Task: estimate the rev-vdW-DF2 result for HfZrTiTe4Se2 in No. 8.
Answer: average volume per atom 27.3 Å^3/atom

Task: estimate the r²SCAN result for phosphorus replacing silicon in HfSiC2 in No. 115 (1 of 8 replaced).
Answer: substitution energy 1.25 eV